1. free-standing (101) slab of tetragonal (P42/nmc) HfO2 with 8 cation layers, indexed with a = 3.6 Å, b = 3.6 Å, c = 5.2 Å, coverage of 4 H2O per 45 Å² on each surface: r²SCAN on r²SCAN+rVV10 geometries (remark: not checked against measurements; it may have no barrier to the lower form; only metastable) energy relative to the bulk monoclinic (P21/c) phase and free H2O at 0 K 92.2 meV per cation